scalar-relativistic r²SCAN run on two-atom system of uncharged Re and Ir in free space, lowest electronic state found, the interaction energy over the bare nuclei's repulsion (remark: not checked against measurements) finished: Coulomb screening factor for atoms 1 Å apart = 0.00352